## Ta2NbC3 in Cmcm
MACE-MPA-0 (machine-learned potential) results
bulk modulus: 368 GPa

## Ge2SbS3 in P-1
HISS results
density of states within about 0.4 eV of the Fermi level: 0.160 states/eV per atom

## (11-20)-oriented Al4NP3 surface in R3m, 7.4 Å thick film
HISS results
ionization energy: 6.46 eV

## (100)-oriented V5Mo7 surface in C2/m, 19.4 Å thick film
AM05 results
calculated band gap: 0.00 eV

## SnSe3 in P21/m, (100) surface, 5.6 Å film
rev-vdW-DF2 results
electron affinity: 4.42 eV

## BaBiO3 in R3, neutral Ba vacancy (site 2 of 2), 30-atom cell
HSE12s results
remark: doubtful: the moment doesn't fit the electron count, so bands are partly filled on this k-mesh
calculated widest gap near the Fermi level: 0.943 eV
calculated gap between filled and empty levels: 0.000 eV
net spin moment of the cell: 1 μB
largest spin moment on one atom: 0.124 μB

## Mo4GaGeC2 in P-6m2
r²SCAN results
lattice constant a: 3.104 Å
lattice constant c: 12.74 Å

## Ba2Sn3O8 in C2/m
GGA-PBEsol results
hole mass (harmonic mean over directions): 2.100 m_e
shear modulus (Hill average): 35.86 GPa
Young's modulus (Hill average): 96.37 GPa
Poisson's ratio (Hill average): 0.344
longitudinal speed of sound in a polycrystal: 4.999 km/s

## Cd2HgZn2Te5 in Cm
r²SCAN results
calculated widest gap near the Fermi level: 0.686 eV
calculated gap between filled and empty levels: 0.686 eV

## Au2CuIn2Sn in P-4m2, Cu-site Zn (Zn_Cu), 1 of 4 replaced
r2SCAN+SOC results
density of states within about 0.4 eV of the Fermi level: 0.348 states/eV per atom

## CuGeO3, neutral missing Cu atom (v_Cu) in a sheet, 30-atom simulation cell, with respect to the elemental phases
HSE results
remark: not the ground state; doubtful: it includes the strain energy of another functional's geometry
defect formation energy: 4.68 eV

## Ru3PtAl4 in R-3m
r²SCAN results
lattice constant a: 4.228 Å
lattice constant c: 20.74 Å

## (11-20)-oriented SrPtSb surface in P-6m2, 9.0 Å thick film
r²SCAN results
calculated band gap: 0.00 eV

## Zr3Se4Te2, S substituting for Te in a sheet, 25% S
r²SCAN results
electron affinity: 5.05 eV

## Ca2Pt7GaP3 in I-4m2, neutral interstitial O (O_i), 26-atom simulation cell, with respect to the elemental phases
r²SCAN results
defect formation energy: -1.85 eV

## (110)-oriented CaC4O4 surface in I4_1/amd, 4.9 Å thick film
HSE results
electron affinity: 2.59 eV